{"formula": "Cd2MgSTe2", "sg": "P3m1", "xc": "WC", "harmonic mean of the directional hole effective masses [m₀]": 0.214}
{"formula": "Pd2ZnZr", "sg": "P63/mmc", "xc": "DFT (r2SCAN)", "volumetric mass density [g/cc]": 9.055, "mean nearest-neighbour distance [Å]": 2.644, "cell length a [Å]": 4.278, "lattice parameter c [Å]": 8.549, "mean distance between the zinc site and the 6 closest atoms [Å]": 2.581}
{"formula": "lithium tetraselenophosphate (Li3PSe4)", "sg": "I-42m", "xc": "DFT (r2SCAN)", "minimum optical phonon frequency ω_min at the Γ point (imaginary modes negative) [cm^-1]": 56.09}
{"formula": "La2NO3Pt2", "sg": "Fmmm", "xc": "MACE-MPA-0 (machine-learned potential)", "remark": "doubtful: it relaxed to a cell whose proportions differ from the given one's by over 8%; without LO-TO splitting", "highest optical phonon frequency at Γ [cm^-1]": 774}